When the lanthanum copper aluminum germanide La$_2$Cu$_3$AlGe$_4$ (space group P$\bar{4}$m2, tetragonal) is calculated with DFT (r2SCAN) (remark: metallic, and in good metals electrons carry most of the heat), the bulk over shear modulus is 1.93, the longitudinal sound speed is 4.81 km/s, the transverse sound speed is 2.66 km/s, the mean sound speed is 2.96 km/s, the Debye temperature is 333 K and the minimum lattice thermal conductivity is 0.80 W/(m K). When the Sr-Au compound Sr$_3$Au$_2$ (space group P4/mbm, tetragonal) is calculated with DFT (r2SCAN) (remark: metallic, and in good metals electrons carry most of the heat), the bulk over shear modulus is 2.54, the longitudinal sound speed is 2.79 km/s, the transverse sound speed is 1.42 km/s, the mean sound speed is 1.59 km/s, the Debye temperature is 148 K and the minimum lattice thermal conductivity is 0.31 W/(m K). When the Zr-Ta-Ir compound Zr$_2$Ta$_3$Ir (space group P6$_3$/mmc, hexagonal) is calculated with DFT (r2SCAN) (remark: metallic, and in good metals electrons carry most of the heat), the bulk over shear modulus is 2.30, the longitudinal sound speed is 4.74 km/s, the transverse sound speed is 2.48 km/s, the mean sound speed is 2.78 km/s, the Debye temperature is 308 K and the minimum lattice thermal conductivity is 0.75 W/(m K). We ran DFT (r2SCAN) on the potassium copper zirconium fluoride KCuZrF$_7$ (space group Cmcm, orthorhombic) and found that its bulk over shear modulus is 2.48, its longitudinal sound speed is 4.70 km/s, its transverse sound speed is 2.41 km/s, its mean sound speed is 2.70 km/s, its Debye temperature is 339 K and its minimum lattice thermal conductivity is 0.94 W/(m K). We ran DFT (r2SCAN) on the Ca-Ni-Rh-Sn compound Ca$_2$Ni$_3$RhSn$_4$ (space group P$\bar{4}$m2, tetragonal) (remark: metallic, and in good metals electrons carry most of the heat) and found that its bulk over shear modulus is 3.12, its longitudinal sound speed is 4.32 km/s, its transverse sound speed is 2.05 km/s, its mean sound speed is 2.30 km/s, its Debye temperature is 253 K and its minimum lattice thermal conductivity is 0.64 W/(m K). When the rubidium barium rhenium nitride RbBa$_2$ReN$_4$ (space group P2$_1$, monoclinic) is calculated with DFT (r2SCAN), the bulk over shear modulus is 2.77, the longitudinal sound speed is 3.55 km/s, the transverse sound speed is 1.75 km/s, the mean sound speed is 1.97 km/s, the Debye temperature is 213 K and the minimum lattice thermal conductivity is 0.52 W/(m K). When the La-In-Sn compound La$_3$InSn$_3$ (space group C2/m, monoclinic) is calculated with DFT (r2SCAN) (remark: metallic, and in good metals electrons carry most of the heat), the bulk over shear modulus is 2.04, the longitudinal sound speed is 3.73 km/s, the transverse sound speed is 2.03 km/s, the mean sound speed is 2.26 km/s, the Debye temperature is 215 K and the minimum lattice thermal conductivity is 0.44 W/(m K). When Cd$_4$Te$_2$SeS (space group I$\bar{4}$2m, tetragonal) is calculated with r²SCAN+rVV10, the bulk over shear modulus is 3.54, the longitudinal sound speed is 3.50 km/s, the transverse sound speed is 1.59 km/s, the mean sound speed is 1.79 km/s, the Debye temperature is 170 K and the minimum lattice thermal conductivity is 0.38 W/(m K).